First-principles data

According to PBEsol on rescaled r²SCAN geometries, a free-standing 0.69 nm thick (100) film of NbAs (I41md) (4 atomic layers, with 2.4 F atoms/nm² adsorbed in an ordered layer on the top face, 300 K, current along [010]) (remark: not checked against measurements; a slightly lower magnetic state may exist; for the clean film: a slightly lower magnetic state may exist) has a fraction of the adsorbate-free film's ballistic conductance along the same lattice direction of 0.716.
According to DFT-PBEsol, a freestanding 0.79 nm (0001) film of Co (P6₃/mmc, no. 194) (4-atomic-layer slab, ordered H adsorption on the top side at a coverage of 9.6 × 10¹⁴ atoms/cm², conduction along [112̄0] at 300 K) (remark: not checked against measurements; for the clean film: a lower magnetic state may have been missed) has a fraction of the adsorbate-free film's ballistic conductance along the same lattice direction of 0.842.